Computed values

revPBE run on Ir finished: bulk modulus = 338 GPa; vs observed: bulk modulus 365.79 GPa (298 K)
MACE-MPA-0 (machine-learned potential) run on Ti2TaNbCo8 in R3m finished: bulk modulus = 211 GPa
PET-OMat-S (machine-learned potential) run on ZrTi4V2N7 in R3m finished: bulk modulus = 272 GPa
WC run on CuAu-ordered In0.5Ga0.5Sb finished: bulk modulus = 46 GPa
PET-OMat-S (machine-learned potential) run on TiWAl6 in C2/m finished: bulk modulus = 123 GPa
PET-OMAD-S+D3(BJ) (machine-learned potential) run on ordered WSe1.25Te0.75 in P3m1 finished: bulk modulus = 72 GPa
DFT (PBE) run on Ga2NP in Pmc2_1 finished: bulk modulus = 108 GPa
MEAM (force field) run on AlN, at 10 gigapascals finished: bulk modulus = 285 GPa; vs observed: AlN (4-coordinated, P63mc) at ambient pressure: bulk modulus 194 GPa